Simulation summary

With LAK on r2SCAN geometries, we obtain for an O atom (bonded to 2 In and 1 Ga; 3.74 Å from the defect) at an O vacancy (charge +2; the missing O was bonded to 2 Ga and 1 Zn; nearest metals Zn at 1.7 Å, Ga at 2.6 Å, Ga at 2.8 Å, Ga at 3.6 Å and Ga at 3.7 Å) in low-density a-InGaZnO4 model with ρ = 5.24 g·cm⁻³ (remark: such values missed their lab check; a learned potential made the glass; includes a lasting rearrangement of the glass) a ¹⁷O C_Q of 4.68 MHz.